cubic Y3Al5O12(110) on a rock-salt CdO(100) substrate by r2SCAN+rVV10 => separation work 1.94 J m⁻², smallest cross-interface atomic separation 1.78 Å, interface dipole potential step ΔV 0.191 eV